Simulation summary

DFT (PBE) gives InAs (I-4m2) a lattice constant a of 5.500 Å, a lattice constant c of 3.103 Å, a density of 6.715 g/cm³, a mean distance to the nearest neighbour of 2.857 Å and a mean distance from As to its 6 nearest neighbours of 2.939 Å. As measured, InAs (cubic, F-43m) has a density of 5.667 g/cm³ (300 K).
PET-MAD-S 1.6 (machine-learned potential) predicts that a neutral F interstitial in Zr3Se4Te2 (P3m1) (36-atom cell, from the pure elements) (remark: doubtful: it includes the strain energy of another functional's geometry) has a defect formation energy of -2.41 eV.
DFT (PBE) predicts that a (100) film of BaHCl (about 9 Å thick, with Pb for the outermost Ba) has an electron affinity of 2.72 eV.
DFT (PBEsol) gives the HfSiC2(11-20) surface (P3m1) (5.0 Å film) a calculated smallest direct gap of 0.610 eV.
HSE06@PBE predicts that CsCNS (Pnma) has a calculated band gap of 5.52 eV.
DFT-LDA predicts that WMoS3Se (Pm) has a calculated band gap of 0.75 eV.
HSE06@PBE gives TlBiSeTe (R3m) a calculated band gap of 0.40 eV.
DFT (PBEsol) predicts that Y substituting for Zr in ZrTi2 (P6/mmm) (16.7% Y) has a lattice constant a of 4.668 Å, a lattice constant c of 3.004 Å, a mean distance from the doped site to its 14 nearest neighbours of 3.107 Å and a change in volume per atom of 1.664 %.